tetragonal La₃AuN₃ (P4/mmm) (+0.75% uniaxial strain parallel to [100]) was studied in PET-OMAD-S (machine-learned potential), where its average volume per atom equals 18.4 Å³/atom.
Within r2SCAN, tetragonal CaNi₂Sb₂ (I4/mmm) is found to have a density of states N(E) averaged over approximately E_F ± 0.2 eV of 0.463 states/eV per atom.